DFT results

We ran r2SCAN on r2SCAN+rVV10 geometries on a surface Al atom (bonded to 3 O, and to N of the adsorbate; 0.2 Å below the adsorbate-free surface's top heavy atom) beside intact adsorbed HNMe2 on bare amorphous Al2O3 (coverage 0.90 per nm²) (remark: one small patch, and a learned potential made the glass) and found that its Bader atomic charge q(Al) in the electronic ground state is 2.46 e and its Bader charge on Al in the core-hole state, including the charge of the hole is 2.91 e.